Computed values

Formula, Space group, Functional, Result
CdCu2Cs2Br6, "C2/m, #12", r2SCAN with spin–orbit coupling, valence spin splitting 0.00 meV; valence spin splitting coefficient α 0.00 eV Å; conduction spin splitting 0.00 meV; conduction spin splitting coefficient α 0.00 eV Å
GaZnSr, "C2/m, #12", r2SCAN, plasma frequency 3.81 eV; rms Fermi velocity 5.19 ×10⁵ m/s; resistivity times mean free path 19.5 ×10⁻¹⁶ Ω m²; lowest plasma frequency 2.89 eV; highest plasma frequency 4.22 eV; resistivity times mean free path along best axis 15.9 ×10⁻¹⁶ Ω m²
Ra2CuMn(P2O7)2, P1, r2SCAN+U, quadrupole coupling size (Mn) 59.6 MHz; highest NQR line (Mn) 17.7 MHz
Cs3CaCd2Br9, P-3m1, r2SCAN+rVV10, volume 34.1 Å³ per atom
AlY2Ca, "Immm, #71", r2SCAN, interband ε2 (3 eV) 9.6; interband ε2 (5 eV) 4.9
Ag3PdLa3, "Imm2, #44", r2SCAN, interband ε2 (3 eV) 8.3; interband ε2 (5 eV) 5.2
CrNbGe, "P-62m, #189", r2SCAN, log moment slope with log volume 2.04; hydrostatic bulk modulus 142 GPa
RhBa2O4, "I4/mmm, #139", r2SCAN, spin polarisation of current -51 %
La2CaSe4, "P2/m, #10", r2SCAN+rVV10, nearest neighbours (Ca–Se) 2.96 Å; nearest neighbours (La–Se) 2.98 Å
C14 HfFe2, P63/mmc, r2SCAN, "sizes of spin moments (with spin-orbit coupling, Hf) 0.58 μB; sizes of spin moments (with spin-orbit coupling, Fe) 2.49 μB; net spin moment (with spin-orbit coupling) 3.67 μB per formula unit"
Cu4SrAs3, "P4/mmm, #123", r2SCAN, field gradient Vzz (Sr) -0.03 ×10²¹ V/m²; field gradient Vzz (Cu) 0.64 ×10²¹ V/m²; field gradient's asymmetry (Cu) 0.07; quadrupole coupling size (Cu) 3.41 MHz; highest NQR line (Cu) 1.71 MHz
Na2Ca2NpO6, C2/m, r2SCAN, volume 14.9 Å³ per atom
TaAu3, P4/mmm, r2SCAN, interband ε2 (3 eV) 13; interband ε2 (5 eV) 8.1
Al2Rh5Si, "Pbam, #55", r2SCAN, mean Bader charge (Rh) -1.04 e; mean Bader charge (Al) 2.09 e; mean Bader charge (Si) 1.02 e
PtRuMoV, "Pmmm, #47", r2SCAN, "electrons per atom (filled shells, Pt 5d) 8.8; band centre from the Fermi level (filled shells, Pt 5d) -4.35 eV"
m-Mo2Ag2O7, -, r2SCAN, hole mass (at 9° from a) 1.4 m_e; hole mass (at 9° from the normal to the ab plane) 5.9 m_e; hole mass (along b) 6.3 m_e
Sn2MgNa2Se6, "C2/m, #12", r2SCAN+rVV10, quadrupole coupling size (Mg) 1.87 MHz; highest NQR line (Mg) 0.561 MHz; field gradient Vzz (Sn) 3.45 ×10²¹ V/m²; field gradient's asymmetry (Sn) 0.08
CaZn(SO4)2, C2/m, r2SCAN, quadrupole coupling size (Zn) 11.5 MHz; highest NQR line (Zn) 3.44 MHz; field gradient Vzz (S) 0.70 ×10²¹ V/m²; field gradient's asymmetry (S) 0.97; quadrupole coupling size (S) 1.17 MHz; highest NQR line (S) 0.673 MHz
Sc6AsSe2S3, C2/m, r2SCAN, volume 19.0 Å³ per atom
Ag3Mg3Sc2, "R3m, #160", r2SCAN, interband ε2 (3 eV) 7.7; interband ε2 (5 eV) 8.5
C14H16N2O6Zn, "P21/c, #14", r2SCAN+rVV10, "electrons per atom (filled shells, N 2p) 3.6; band centre from the valence band top (filled shells, N 2p) -4.19 eV; electrons per atom (filled shells, H 1s) 0.6; band centre from the valence band top (filled shells, H 1s) -5.83 eV; electrons per atom (filled shells, Zn 3d) 10; band centre from the valence band top (filled shells, Zn 3d) -3.95 eV"
In4BaSe7, "Pmn21, #31", HSE06, computed band gap 2.07 eV
AuPt2Sc5, "Pbam, #55", r2SCAN, states at the Fermi level 0.98 per eV per atom
Au3NiAs8, "R-3, #148", r2SCAN, elastic constant (C15) 1.1 GPa